Simulation summary

At the DFT (r2SCAN) level, urusovite CuAlO(AsO4) shows a magnetization M of 0.00 μ_B/atom.

At the DFT (r2SCAN) level, cuspidine-type Gd4Ga2O9 shows a magnetization M of 0.00 μ_B/atom.